Relaxed structures from a DFT study of interstitial O near the interface of amorphous Al2O3 on amorphous In3GaZn2O8

They can include metastable forms and reference structures, such as a clean host or a free molecule. Learned potentials proposed many of the starting structures, and made any amorphous part.

A periodic cell (Al52Ga10In30O159Zn20), relaxed in r2SCAN:
271
Lattice="11 0 0 0 11 0 0 0 26.1985" pbc="T T T"
O 0.367 10.156 0.203
In 8.299 3.514 0.325
O 7.526 9.464 0.25
In 2.528 3.757 0.614
O 5.563 7.126 0.617
Zn 3.556 0.374 0.785
Zn 6.903 0.211 0.86
O 9.268 5.197 0.979
Ga 5.732 5.234 1.071
In 3.48 7.452 1.097
In 9.386 9.155 1.131
O 5.961 3.169 1.163
O 1.334 7.788 1.178
O 3.851 5.211 1.42
In 0.118 6.068 1.435
Zn 0.034 2.481 1.568
O 9.169 2.262 1.702
O 3.28 9.697 1.726
O 3.287 2.062 1.916
Zn 1.342 9.764 1.958
O 1.034 4.01 2.263
O 9.428 7.511 2.433
O 5.829 0.109 2.467
O 0.85 0.839 2.543
O 8.832 10.57 2.577
Zn 8.473 5.723 2.68
In 5.317 2.128 2.82
O 6.544 5.622 2.76
O 3.939 7.275 3.155
Zn 4.105 5.197 3.417
Ga 10.327 0.141 3.493
Ga 2.327 1.564 3.464
Zn 8.85 2.754 3.522
O 0.573 6.535 3.617
O 0.231 9.479 3.623
In 4.297 9.474 3.556
O 7.153 1.976 3.947
O 9.442 4.524 4.005
Ga 10.188 7.748 4.134
O 4.706 3.549 4.223
O 6.163 8.918 4.2
In 7.266 10.702 4.175
O 3.536 0.388 4.268
In 0.646 4.447 4.311
Zn 2.318 7.143 4.29
O 10.031 1.534 4.601
In 6.435 6.884 4.571
O 2.65 5.308 4.827
O 1.771 2.596 4.88
O 8.548 7.141 5.04
O 2.964 8.735 5.213
Zn 1.194 9.509 5.351
In 6.326 2.882 5.643
O 8.851 10.165 5.581
O 6.865 4.995 5.686
O 10.869 8.113 5.899
Zn 4.304 0.496 6.042
O 6.338 0.485 5.984
In 8.969 5.003 6.061
In 3.166 3.897 6.174
O 0.113 4.843 6.303
O 5.165 6.925 6.264
In 9.18 1.046 6.473
Zn 1.203 1.591 6.511
O 4.522 2.368 6.605
O 8.152 2.95 6.748
In 8.897 8.416 6.865
O 1.222 10.658 6.852
Zn 0.405 6.567 7.058
In 3.904 8.256 7.12
Zn 5.881 5.485 7.323
O 10.643 1.96 7.517
O 4.308 10.299 7.608
O 2.138 2.852 7.715
O 9.388 6.431 7.66
O 1.814 7.745 7.852
O 7.173 8.733 7.995
In 6.444 10.755 7.996
O 4.195 4.714 8.073
Ga 0.958 9.454 8.189
O 8.377 0.537 8.376
In 4.011 2.548 8.687
O 10.203 9.145 8.771
O 5.966 1.711 8.894
In 7.805 2.767 8.85
O 6.858 4.812 8.909
In 0.401 3.023 9.079
O 4.383 8.032 9.245
Zn 8.665 5.592 9.252
O 9.477 3.848 9.696
Zn 2.318 7.472 9.799
O 1.83 9.636 9.817
In 6.59 8.169 9.931
In 3.964 10.112 9.855
O 3.255 1.084 9.981
In 4.861 5.174 10.053
In 9.287 0.06 10.164
O 6.089 10.219 10.19
Ga 10.198 8.036 10.321
O 10.86 1.352 10.381
O 1.862 3.705 10.376
O 8.537 7.2 10.4
Zn 1.486 0.409 10.616
O 0.562 6.874 10.585
O 4.655 3.221 10.713
Zn 5.987 1.626 10.904
O 7.98 1.663 10.858
O 3.234 6.273 11.05
O 6.051 6.476 11.14
Ga 3.013 2.682 11.536
O 9.906 9.506 11.497
In 9.287 2.922 11.836
In 1.452 5.264 11.827
O 3.767 9.534 11.974
Zn 7.923 6.362 12.123
O 2.123 1.198 12.292
In 4.516 7.477 12.253
O 10.905 3.922 12.461
O 7.986 4.5 12.545
O 6.293 8.56 12.63
O 5.357 1.214 12.677
Zn 5.573 10.331 12.741
O 2.911 4 12.83
O 9.99 1.283 13.253
Ga 9.96 8.965 13.281
Ga 0.809 1.352 13.52
O 8.745 7.562 13.462
In 2.487 9.488 13.609
O 0.657 8.375 13.717
O 0.954 5.668 13.933
O 3.458 7.584 13.967
Ga 5.964 2.025 14.184
O 5.757 3.866 14.212
Al 0.038 4.201 14.2
Al 7.605 4.212 14.246
Zn 3.926 4.38 14.301
O 7.763 2.404 14.481
In 7.17 8.471 14.546
O 6.405 10.428 14.639
O 1.294 10.906 14.57
O 0.935 2.744 14.677
O 9.427 9.889 14.825
Al 0.789 7.066 14.911
O 9.455 4.516 14.955
In 9.177 1.05 15.21
O 7.296 5.733 15.285
O 3.119 9.427 15.703
O 4.128 5.779 15.792
Al 3.694 7.682 15.792
O 5.299 1.539 15.909
Al 8.982 5.926 15.95
O 10.242 7.203 15.851
O 5.649 7.704 15.92
O 3.105 3.489 16.206
O 2.007 6.92 16.154
Al 6.174 0.022 16.251
Al 5.817 5.862 16.345
Al 9.783 8.906 16.293
Al 1.813 10.483 16.252
Al 1.232 2.584 16.434
O 0.897 4.424 16.362
Al 2.577 5.227 16.571
O 8.103 8.424 16.635
O 10.361 2.173 16.724
O 7.844 0.366 16.8
O 2.029 1.101 16.88
Al 4.572 2.816 16.928
O 0.28 9.691 16.95
O 5.692 4.187 17.204
O 5.508 9.846 17.385
O 0.079 4.728 17.509
O 8.671 5.101 17.494
Al 6.544 8.278 17.486
Al 9.573 3.534 17.562
O 3.859 7.761 17.835
O 7.893 2.825 17.934
O 6.536 6.428 17.98
Al 7.145 4.43 18.177
O 2.57 10.23 18.235
O 2.491 5.312 18.347
Al 4.088 9.413 18.326
Al 7.856 1.154 18.376
O 4.161 2.013 18.435
Al 2.469 1.131 18.705
O 1.318 2.655 18.668
Al 0.817 9.612 18.69
Al 2.692 6.969 18.883
O 1.268 7.947 19.137
O 6.413 0.568 19.208
Al 1.128 4.427 19.16
O 9.987 3.462 19.349
O 6.817 8.567 19.255
O 10.152 9.105 19.339
O 9.294 0.849 19.369
O 0.789 0.262 19.527
Al 10.824 1.875 19.533
Al 7.169 6.826 19.682
O 0.062 5.69 19.832
O 7.417 4.764 19.92
Al 5.01 1.546 19.955
O 8.897 6.795 19.988
Al 10.635 7.443 19.977
Al 9.364 5.023 20.116
O 4.498 9.384 20.139
Al 6.341 9.992 20.323
Al 9.433 10.35 20.306
O 3.296 0.907 20.407
O 3.428 6.778 20.477
O 1.977 4.221 20.838
O 5.842 2.857 20.943
O 5.905 6.436 20.894
O 7.93 10.216 21.121
O 0.44 1.949 21.248
Al 6.063 4.677 21.328
Al 4.775 7.792 21.274
O 5.504 0.382 21.423
Al 0.928 0.234 21.468
O 2.028 9.841 21.534
Al 3.743 10.497 21.494
Al 2.943 5.507 21.59
O 0.045 7.54 21.703
O 9.651 4.718 21.825
O 10.381 10.467 21.76
O 6.116 8.8 21.97
Al 1.409 3.104 22.082
O 4.347 4.606 22.216
Al 6.385 1.722 22.265
Al 1.652 8.188 22.404
Al 0.085 5.805 22.54
O 3.586 8.274 22.573
O 8.08 2.146 22.714
O 1.866 6.338 22.69
Al 7.526 9.503 22.683
O 7.089 4.781 22.85
O 2.783 2.416 22.994
Al 8.635 3.869 22.964
O 0.677 4.102 23.27
O 3.922 10.89 23.327
O 0.99 0.468 23.43
Al 10.44 9.999 23.446
Al 4.123 3.433 23.533
O 8.975 8.872 23.481
O 5.547 2.375 23.695
O 6.997 10.971 23.656
Al 2.622 0.893 23.899
O 0.749 8.849 23.891
O 10.167 5.995 24.038
O 4.976 6.413 24.091
Al 8.31 1.192 24.246
Al 4.097 7.873 24.206
Al 6.519 5.731 24.259
Al 5.341 10.745 24.39
Al 9.282 7.392 24.499
O 9.784 0.296 24.57
O 9.27 3.543 24.578
O 7.558 7.08 24.829
O 5.346 9.044 24.824
Al 10.97 4.151 24.884
O 3.994 3.406 25.304
O 2.784 8.043 25.348
Al 0.47 0.728 25.358
O 2.298 0.763 25.579
Al 5.65 2.574 25.622
O 6.565 4.576 25.592
O 7.419 1.751 25.663
Al 0.999 8.475 25.66
O 5.14 0.744 25.841
O 0.359 2.481 25.794
Al 6.531 8.175 25.831
O 10.227 7.888 25.882
O 1.061 5.056 25.971

A periodic cell (Al52Ga10In30O159Zn20, charge -1, net moment 1 μB), relaxed in r2SCAN:
271
Lattice="11 0 0 0 11 0 0 0 26.1985" pbc="T T T"
O 7.523 9.447 0.246
O 0.378 10.127 0.19
In 8.294 3.509 0.304
In 2.522 3.742 0.596
O 5.558 7.107 0.598
Zn 3.565 0.371 0.774
Zn 6.913 0.206 0.85
O 9.253 5.192 0.971
O 5.943 3.166 1.149
Ga 5.721 5.215 1.051
In 3.484 7.444 1.091
In 9.38 9.136 1.126
O 1.336 7.761 1.172
O 3.837 5.203 1.399
In 0.109 6.049 1.438
Zn 0.023 2.486 1.582
O 9.155 2.274 1.706
O 3.271 9.694 1.717
O 3.272 2.066 1.9
Zn 1.333 9.746 1.953
O 1.019 4.021 2.269
O 5.829 0.12 2.449
O 9.388 7.503 2.437
O 0.842 0.842 2.54
O 8.819 10.57 2.558
O 6.524 5.611 2.742
Zn 8.451 5.709 2.673
In 5.301 2.13 2.818
O 3.936 7.263 3.15
Zn 4.077 5.19 3.399
Ga 10.314 0.142 3.477
Ga 2.319 1.576 3.458
Zn 8.826 2.763 3.525
O 0.536 6.54 3.617
O 0.205 9.476 3.6
In 4.279 9.486 3.551
O 7.129 1.988 3.954
O 9.413 4.532 4.016
Ga 10.133 7.743 4.143
O 3.568 0.427 4.244
O 4.676 3.55 4.213
O 6.148 8.927 4.166
In 7.249 10.711 4.179
In 0.614 4.46 4.329
Zn 2.291 7.148 4.264
In 6.396 6.887 4.55
O 9.996 1.524 4.593
O 2.625 5.32 4.818
O 1.745 2.608 4.865
O 8.493 7.145 5.056
O 2.937 8.748 5.17
Zn 1.145 9.479 5.349
O 8.811 10.156 5.595
In 6.31 2.893 5.661
O 6.812 5.002 5.674
O 10.795 8.123 5.884
Zn 4.319 0.511 6.035
O 6.36 0.497 6.012
In 8.918 5.032 6.079
In 3.161 3.911 6.162
O 0.063 4.867 6.319
O 5.207 7.014 6.29
In 9.123 1.062 6.464
Zn 1.189 1.595 6.496
O 4.504 2.379 6.603
O 8.146 2.988 6.754
O 1.256 10.673 6.805
In 8.833 8.431 6.913
Zn 0.336 6.599 7.086
In 3.849 8.286 7.104
Zn 5.885 5.547 7.335
O 10.631 1.889 7.532
O 4.317 10.318 7.575
O 2.109 2.879 7.687
O 9.325 6.452 7.69
O 1.736 7.816 7.774
O 4.176 4.743 8.024
In 6.416 10.743 8.058
Ga 0.938 9.527 8.181
O 7.247 8.762 8.254
O 8.329 0.591 8.362
In 3.979 2.571 8.693
O 10.168 9.224 8.74
O 5.942 1.754 8.897
In 7.78 2.819 8.874
O 6.851 4.83 8.895
In 0.367 3.064 9.03
O 4.167 8.086 9.207
Zn 8.608 5.649 9.332
O 9.484 3.895 9.717
Zn 2.306 7.497 9.722
O 1.729 9.72 9.836
In 3.905 10.111 9.838
O 3.236 1.082 9.935
In 4.785 5.246 10.004
In 9.315 0.121 10.093
O 6.019 10.298 10.238
O 1.843 3.77 10.309
Ga 10.243 8.126 10.292
In 6.814 8.288 10.317
O 10.847 1.436 10.397
O 0.541 6.876 10.368
O 8.681 7.158 10.598
Zn 1.491 0.506 10.663
O 4.598 3.285 10.705
O 7.974 1.694 10.849
Zn 5.957 1.61 10.889
O 3.141 6.296 11.046
O 5.925 6.551 11.039
O 9.92 9.601 11.456
Ga 2.975 2.835 11.569
In 1.321 5.308 11.696
In 9.363 2.85 11.867
O 3.725 9.581 11.984
In 4.464 7.509 12.193
O 2.138 1.347 12.315
Zn 9.01 6.246 12.444
O 0.131 3.609 12.535
O 6.276 8.654 12.526
O 8.204 4.523 12.616
O 5.327 1.298 12.681
Zn 5.496 10.408 12.741
O 2.821 4.174 12.841
O 10.907 6.012 13.233
O 9.994 1.226 13.274
Ga 10.001 9.227 13.288
O 8.772 7.84 13.481
Ga 0.811 1.558 13.552
In 2.486 9.537 13.633
O 0.666 8.486 13.674
O 3.474 7.583 13.96
Ga 5.882 2.139 14.188
O 5.712 3.991 14.174
Al 0.079 4.336 14.178
Al 7.606 4.237 14.258
Zn 3.873 4.655 14.261
O 1.338 0.025 14.544
O 7.7 2.44 14.486
In 7.111 8.494 14.495
Al 0.626 6.98 14.645
O 6.285 10.402 14.636
O 0.814 2.835 14.857
O 9.471 10.005 14.885
O 1.442 5.359 14.962
O 9.504 4.479 15.081
In 9.166 1.112 15.241
O 7.315 5.706 15.354
O 3.1 9.448 15.718
O 10.214 7.209 15.793
Al 3.68 7.692 15.79
O 5.219 1.589 15.887
O 3.993 5.801 15.893
O 5.631 7.676 15.896
Al 8.996 5.931 16.006
O 1.86 7.166 16.079
Al 6.105 0.06 16.235
Al 1.773 10.528 16.219
Al 9.794 8.912 16.265
O 2.948 3.471 16.365
Al 5.748 5.842 16.357
Al 1.18 2.599 16.584
Al 2.275 5.143 16.552
O 8.101 8.448 16.596
O 7.766 0.405 16.769
O 10.335 1.981 16.821
O 2.011 1.092 16.936
O 0.298 9.682 16.943
Al 4.49 2.852 16.954
O 0.53 4.228 17.197
O 5.697 4.177 17.195
O 5.494 9.842 17.372
Al 9.749 3.549 17.456
Al 6.56 8.284 17.451
O 8.857 5.142 17.584
O 3.821 7.764 17.811
O 7.984 2.865 17.855
O 6.585 6.409 17.946
Al 7.221 4.439 18.11
Al 7.883 1.196 18.336
O 2.455 5.352 18.326
Al 4.087 9.403 18.33
O 2.584 10.234 18.293
O 4.193 1.986 18.45
Al 2.513 1.098 18.737
Al 0.825 9.603 18.68
O 1.401 2.542 18.859
Al 2.695 6.961 18.902
Al 1.077 4.367 19.043
O 6.45 0.576 19.201
O 1.296 7.968 19.154
O 6.813 8.552 19.225
O 10.108 3.458 19.277
O 10.138 9.075 19.298
O 9.278 0.856 19.387
O 0.005 5.722 19.526
O 0.741 0.185 19.591
Al 10.839 1.834 19.552
Al 7.182 6.818 19.667
O 7.441 4.739 19.874
Al 10.636 7.424 19.925
Al 5.042 1.521 19.955
Al 9.389 5.025 20.004
O 8.884 6.803 20.049
O 4.522 9.359 20.14
Al 6.367 9.987 20.294
Al 9.46 10.336 20.282
O 3.332 0.875 20.429
O 3.43 6.772 20.494
O 5.867 2.835 20.94
O 1.857 4.297 20.852
O 5.908 6.407 20.86
O 7.952 10.18 21.098
O 0.397 1.899 21.303
Al 6.089 4.652 21.287
Al 4.799 7.772 21.272
O 5.539 0.352 21.421
Al 0.914 0.188 21.479
Al 3.76 10.463 21.5
Al 2.932 5.496 21.593
O 0.114 7.438 21.644
O 2.041 9.821 21.566
O 9.728 4.685 21.732
O 10.377 10.399 21.772
O 6.143 8.763 21.974
Al 1.377 3.096 22.055
O 4.343 4.574 22.18
Al 6.411 1.7 22.257
Al 1.671 8.153 22.396
Al 0.121 5.766 22.546
O 3.61 8.273 22.567
O 8.104 2.144 22.69
Al 7.546 9.492 22.665
O 7.129 4.777 22.809
O 1.907 6.319 22.759
Al 8.69 3.875 22.904
O 2.762 2.394 22.966
O 0.681 4.071 23.29
O 3.935 10.885 23.329
O 0.982 0.411 23.464
Al 4.116 3.402 23.498
O 8.976 8.854 23.493
Al 10.444 9.978 23.464
O 7.017 10.971 23.643
O 5.553 2.362 23.677
Al 2.619 0.875 23.888
O 0.733 8.79 23.881
O 10.129 5.961 23.995
O 4.994 6.398 24.061
Al 8.332 1.212 24.234
Al 6.536 5.708 24.225
Al 4.109 7.854 24.196
Al 5.36 10.736 24.38
O 9.273 3.506 24.547
Al 9.282 7.369 24.49
O 9.78 0.282 24.583
O 7.562 7.052 24.831
O 5.353 9.032 24.817
Al 10.969 4.096 24.891
O 3.985 3.391 25.274
O 2.794 8.029 25.342
Al 0.476 0.704 25.358
O 2.305 0.771 25.576
Al 5.649 2.57 25.6
O 6.559 4.55 25.562
O 7.422 1.747 25.653
Al 1.001 8.441 25.651
O 5.149 0.735 25.831
O 0.346 2.454 25.807
Al 6.535 8.155 25.818
O 10.227 7.852 25.884
O 1.04 5.032 25.967

A periodic cell (Al52Ga10In30O159Zn20, charge -1, net moment 1 μB), relaxed in r2SCAN:
271
Lattice="11 0 0 0 11 0 0 0 26.1985" pbc="T T T"
O 7.53 9.473 0.232
O 0.334 10.07 0.196
In 8.243 3.518 0.382
In 2.544 3.744 0.631
O 5.543 7.164 0.63
Zn 6.933 0.237 0.815
Zn 3.589 0.341 0.766
O 9.214 5.186 1.012
Ga 5.724 5.267 1.047
O 5.96 3.184 1.146
In 3.46 7.451 1.088
O 1.303 7.724 1.145
In 9.379 9.097 1.085
O 3.843 5.216 1.404
In 0.084 6.016 1.422
Zn 0.038 2.428 1.614
O 9.169 2.247 1.714
O 3.26 9.673 1.727
O 3.278 2.038 1.901
Zn 1.324 9.707 1.952
O 1.022 3.993 2.262
O 5.847 0.117 2.423
O 9.409 7.49 2.423
O 0.854 0.799 2.555
O 8.839 10.519 2.567
Zn 8.445 5.711 2.727
In 5.322 2.121 2.802
O 6.511 5.622 2.756
O 3.906 7.254 3.154
Zn 4.103 5.185 3.412
Ga 10.322 0.092 3.493
Ga 2.336 1.541 3.468
Zn 8.848 2.719 3.545
O 0.537 6.509 3.614
O 0.229 9.436 3.621
In 4.264 9.449 3.566
O 7.139 1.962 3.959
O 9.418 4.495 4.028
Ga 10.146 7.726 4.14
O 4.69 3.528 4.201
O 6.142 8.91 4.169
In 7.253 10.688 4.167
O 3.567 0.386 4.259
In 0.625 4.438 4.327
Zn 2.281 7.122 4.284
O 10.006 1.474 4.611
In 6.402 6.878 4.58
O 2.638 5.293 4.823
O 1.749 2.581 4.87
O 8.505 7.113 5.042
O 2.933 8.716 5.204
Zn 1.147 9.455 5.381
O 8.803 10.12 5.611
In 6.305 2.87 5.659
O 6.819 4.981 5.687
O 10.796 8.09 5.895
Zn 4.33 0.479 6.045
O 6.362 0.463 6.017
In 8.928 4.985 6.091
In 3.145 3.893 6.189
O 0.08 4.843 6.318
O 5.211 6.991 6.315
In 9.124 1.02 6.485
Zn 1.173 1.582 6.506
O 4.497 2.357 6.596
O 8.132 2.948 6.765
O 1.197 10.657 6.835
In 8.838 8.394 6.927
Zn 0.339 6.568 7.097
In 3.844 8.253 7.135
Zn 5.886 5.513 7.353
O 10.607 1.945 7.511
O 4.309 10.294 7.598
O 2.112 2.842 7.716
O 9.322 6.405 7.696
O 1.729 7.782 7.801
O 4.171 4.717 8.036
In 6.425 10.701 8.062
Ga 0.922 9.487 8.204
O 7.24 8.717 8.261
O 8.347 0.546 8.393
In 3.992 2.527 8.689
O 10.159 9.164 8.762
O 5.946 1.706 8.889
In 7.782 2.778 8.888
O 6.848 4.788 8.91
In 0.359 3.028 9.062
O 4.152 8.049 9.235
Zn 8.6 5.611 9.343
O 9.47 3.858 9.779
Zn 2.292 7.443 9.759
O 1.727 9.691 9.848
In 3.896 10.085 9.857
O 3.225 1.072 9.983
In 4.767 5.215 10.028
In 9.284 0.066 10.16
O 6.018 10.266 10.24
Ga 10.243 8.065 10.314
In 6.795 8.248 10.328
O 10.826 1.388 10.402
O 1.786 3.725 10.379
O 0.541 6.818 10.414
O 8.665 7.115 10.609
Zn 1.464 0.451 10.69
O 4.599 3.245 10.683
Zn 5.945 1.571 10.888
O 7.953 1.662 10.871
O 3.133 6.248 11.088
O 5.91 6.517 11.066
O 9.928 9.531 11.491
Ga 2.984 2.736 11.553
In 1.341 5.246 11.807
In 9.344 2.823 11.89
O 3.719 9.556 11.987
In 4.449 7.476 12.233
O 2.1 1.284 12.343
Zn 9.014 6.207 12.447
O 6.26 8.638 12.536
O 5.277 1.274 12.674
O 0.134 3.454 12.704
O 8.244 4.479 12.713
Zn 5.476 10.386 12.749
O 2.861 4.059 12.835
O 9.926 1.141 13.236
O 10.854 5.939 13.248
Ga 10.025 9.094 13.32
Ga 0.73 1.537 13.535
O 8.74 7.769 13.51
In 2.46 9.533 13.627
O 0.693 8.392 13.702
O 3.423 7.578 13.971
Ga 5.842 2.12 14.175
O 5.682 3.966 14.172
Al 7.531 4.215 14.309
Al 10.997 4.327 14.27
Zn 3.81 4.603 14.307
O 1.269 0.002 14.528
O 7.665 2.417 14.485
In 7.098 8.488 14.494
O 6.352 10.44 14.627
Al 0.767 6.908 14.758
O 1.428 5.204 14.869
O 9.449 9.914 14.892
O 0.644 2.712 15.025
In 9.059 0.994 15.152
O 9.498 4.458 15.319
O 7.291 5.694 15.372
O 3.148 9.518 15.682
O 10.28 7.185 15.805
Al 3.605 7.715 15.822
O 5.21 1.594 15.893
O 4.02 5.814 15.856
O 5.642 7.707 15.892
Al 8.925 6.075 16.08
Al 6.097 0.071 16.234
O 1.905 7.141 16.19
Al 1.784 10.543 16.188
O 2.97 3.527 16.342
Al 9.849 8.867 16.287
Al 5.726 5.871 16.368
Al 2.247 5.301 16.495
O 10.322 2.016 16.633
O 8.161 8.275 16.613
Al 1.352 2.675 16.701
O 7.774 0.384 16.77
O 2.066 1.096 16.914
O 0.312 9.721 16.938
Al 4.499 2.879 16.959
Al 9.757 3.684 17.24
O 5.698 4.192 17.2
O 0.551 4.276 17.159
O 5.524 9.857 17.374
Al 6.565 8.276 17.45
O 8.018 2.909 17.738
O 8.848 5.24 17.66
O 3.883 7.78 17.831
O 6.553 6.426 17.958
Al 7.221 4.463 18.104
Al 7.886 1.258 18.299
O 2.474 5.363 18.308
Al 4.113 9.419 18.326
O 2.611 10.245 18.297
O 4.194 2.019 18.456
Al 2.532 1.091 18.734
Al 0.849 9.627 18.665
O 1.417 2.57 18.752
Al 2.689 6.987 18.862
Al 1.071 4.418 19
O 10.137 3.487 19.14
O 6.461 0.649 19.171
O 1.307 8.008 19.176
O 6.822 8.582 19.218
O 9.307 0.898 19.31
O 10.139 9.113 19.259
Al 10.851 1.89 19.52
O 0.013 5.773 19.474
O 0.766 0.231 19.55
Al 7.177 6.844 19.67
O 7.429 4.748 19.864
Al 9.39 5.047 19.882
Al 10.627 7.46 19.902
Al 5.054 1.579 19.97
O 8.882 6.829 20.026
O 4.531 9.4 20.133
Al 9.46 10.38 20.234
Al 6.367 10.036 20.265
O 3.317 0.928 20.435
O 3.419 6.803 20.477
O 1.843 4.314 20.833
O 5.911 6.439 20.87
O 5.869 2.87 20.972
O 7.953 10.245 21.058
O 0.418 1.934 21.254
Al 6.106 4.678 21.298
Al 4.793 7.805 21.26
Al 0.933 0.218 21.443
O 5.545 0.399 21.385
O 2.054 9.846 21.543
Al 3.772 10.512 21.476
O 9.778 4.66 21.597
Al 2.914 5.526 21.571
O 0.081 7.482 21.626
O 10.383 10.442 21.723
Al 1.361 3.132 22.048
O 6.134 8.819 21.968
O 4.328 4.619 22.189
Al 6.465 1.716 22.293
Al 1.656 8.172 22.363
Al 0.05 5.783 22.477
O 3.589 8.261 22.564
Al 7.526 9.596 22.64
O 8.133 2.292 22.674
O 1.839 6.315 22.731
O 7.142 4.863 22.822
Al 8.777 4.089 22.941
O 2.736 2.443 22.994
O 0.602 4.066 23.294
O 3.95 10.924 23.293
O 0.989 0.438 23.425
Al 10.418 10.012 23.414
Al 4.111 3.441 23.5
O 8.943 8.915 23.463
O 7.002 0.094 23.573
O 5.553 2.414 23.683
O 9.792 5.905 23.758
Al 2.623 0.886 23.869
O 0.709 8.818 23.852
O 4.951 6.418 24.12
Al 8.491 1.485 24.244
Al 6.51 5.759 24.233
Al 4.092 7.893 24.197
Al 5.378 10.791 24.346
Al 9.203 7.392 24.407
O 9.8 0.326 24.557
O 9.304 3.369 24.577
O 7.507 7.118 24.833
O 5.33 9.088 24.813
Al 0.036 3.861 24.93
Al 0.501 0.613 25.348
O 3.973 3.399 25.288
O 2.766 8.035 25.335
O 2.322 0.641 25.549
O 7.429 1.784 25.649
Al 5.647 2.584 25.588
O 6.564 4.605 25.578
Al 0.972 8.41 25.615
O 5.155 0.761 25.82
O 0.415 2.341 25.845
O 10.213 7.778 25.797
Al 6.5 8.209 25.823
O 0.984 4.955 25.949
